hybrid DFT (HSE06) gives TaSn (001) (P2$_{1}$3) (8.1 Å film) a D(E) averaged from about 0.2 eV below to about 0.2 eV above E$_{F}$ of 0.380 states/eV per atom.